First-principles data

Calculations on a neutral Te-site vacancy (next to 4 Zn) in ordered Cd0.125Hg0.375Zn0.5Te (#25) (32-atom cell, from the pure elements) with DFT-HSE06 (remark: doubtful: it includes the strain energy of another functional's geometry) yield a defect formation energy of 3.5 eV.
With GAM, we obtain for a neutral As self-interstitial in AsCNbTi (#186) (32-atom cell, from the pure elements) (remark: doubtful: it includes the strain energy of another functional's geometry) a defect formation energy of 4.6 eV.
Calculations on a neutral C self-interstitial in CInScTi2 (#123) (30-atom cell, from the pure elements) with DFT-PBEsol yield a defect formation energy of -0.5 eV.
Calculations on a neutral Mg-site vacancy in ordered Mg0.4Cd0.2Zn0.4O (#5) (30-atom cell, from the pure elements) with DFT-PBEsol yield a defect formation energy of 8.3 eV.
Calculations on a neutral Se-site vacancy (site 1 of 7) in ordered CdS0.125Se0.875 (#156) (48-atom cell, from the pure elements) with DFT-HSE06 (remark: doubtful: it includes the strain energy of another functional's geometry) yield a defect formation energy of 3.1 eV.
Calculations on a neutral Li interstitial in SrZrGeO5 (C2/c) (32-atom cell, from the pure elements) with mBEEF (remark: doubtful: it includes the strain energy of another functional's geometry) yield a defect formation energy of 1.0 eV.
With vdW-DF-cx, we obtain for a neutral Si-site vacancy (site 1 of 8) in Ge3Si8Sn3 (#1) (42-atom cell, from the pure elements) (remark: doubtful: it includes the strain energy of another functional's geometry) a defect formation energy of 2.6 eV.
Calculations on neutral Li on the Cd site in CdF6LiRb2 (#225) (40-atom cell, from the pure elements) with DFT (LDA) (remark: doubtful: it includes the strain energy of another functional's geometry) yield a defect formation energy of 1.8 eV.
With DFT-r2SCAN, we obtain for a neutral Au interstitial in La2AuGe (P4/mmm) (32-atom cell, from the pure elements) (remark: doubtful: it includes the strain energy of another functional's geometry) a defect formation energy of 0.5 eV.
With GAM, we obtain for a neutral Sb interstitial in Ca2MgPd3Sb4 (P-4m2) (30-atom cell, from the pure elements) (remark: doubtful: it includes the strain energy of another functional's geometry) a defect formation energy of 2.0 eV.
With DFT-r2SCAN, we obtain for a neutral Ge self-interstitial in Al4Au3GeLa2 (#115) (30-atom cell, from the pure elements) a defect formation energy of 2.3 eV.
With DFT-r2SCAN, we obtain for neutral S on the Bi site in BiClMnS2 (#62) (40-atom cell, from the pure elements) (remark: not the ground state) a defect formation energy of 3.2 eV.